DFT results

We ran r2SCAN ΔSCF on r2SCAN+rVV10 geometries on a C atom (in a molecule with no bond to the surface; bonded to 2 H, C and Ga; one of 3 alike) of intact adsorbed GaEt3 on CoSi2(111) (bare, Si-Co-Si termination) (θ = 0.91 nm⁻²) (remark: not checked against measurements; at best metastable, as a reacted form is lower) and found that its initial-state part of the C 1s shift (relative to C bonded to 2 H, C and Ga in gaseous GaEt3, after adding the adsorbate-free surface's work function) is 0.20 eV.

When a C atom (in C6H16NSi; bonded to 3 H and C; one of 4 alike) of reacted SiH3(NiPr2) (split into C6H16NSi (on Cu) and H (on Cu)) on bare Cu(100) (coverage 0.99 per nm²) is calculated with r2SCAN ΔSCF on r2SCAN+rVV10 geometries (remark: not checked against measurements; other products may be lower), the C 1s XPS shift, initial-state part (ref. C bonded to 3 H and 1 C in SiH3(NiPr2) gas, Φ of adsorbate-free surface added) is 0.58 eV.

When a C atom (bonded to 3 H and O) of intact adsorbed MeOH on bare (11-20) face of 4H-SiC (θ = 0.93 nm⁻²) is calculated with r2SCAN ΔSCF on r2SCAN+rVV10 geometries (remark: not checked against measurements; at best metastable, as a reacted form is lower), the initial-state part of the C 1s shift (relative to C bonded to 3 H and O in gaseous MeOH) is 1.61 eV.

We ran r2SCAN ΔSCF on r2SCAN+rVV10 geometries on a C atom (bonded to 3 H and Al) of intact adsorbed AlMeCl2 on O(2×2)/Ru(0001) surface with hcp-site O at 1/4 ML coverage (θ = 0.99 nm⁻²) (remark: not checked against measurements) and found that its initial-state part of the C 1s shift (relative to C bonded to 3 H and Al in gaseous AlMeCl2, after adding the adsorbate-free surface's work function) is -0.08 eV.

When a C atom (in C4H10Al; bonded to 2 H, C and Al; one of 2 alike) of the adsorbed product of the step O-H* + AlEt3 → O-AlEt2* + C2H6 on hydroxylated (0001) surface of hexagonal La2O3 with 10.0 OH groups per nm² (θ = 0.83 nm⁻²) is calculated with r2SCAN ΔSCF on r2SCAN+rVV10 geometries (remark: not checked against measurements; one of several forms of this termination; the surface is metastable, as it has a lower form; the product may have lower forms), the C 1s initial-state shift vs. C bonded to 2 H, C and Al in gas-phase AlEt3 is -1.03 eV.